First-principles data

GeS (space group R3m)
functional: GW (G0W0 from PBE)
remark: doubtful: the gap is so narrow that the bands may be crossed or inverted
calculated band gap: 0.12 eV
expt.: GeS (phase not stated): band gap = 1.65 eV (direct)

cubic K2SnBr6 (space group No. 225), -1.5% (110) biaxial strain, out-of-plane dimension fixed
functional: GLLB-SC
calculated band gap: 2.59 eV

MnS (space group R-3m)
functional: vdW-DF-cx
calculated band gap: 0.52 eV

NbMo3S8 (space group Imm2), -0.8% uniaxial strain along [100]
functional: PBE+D3(BJ)
calculated band gap: 0.00 eV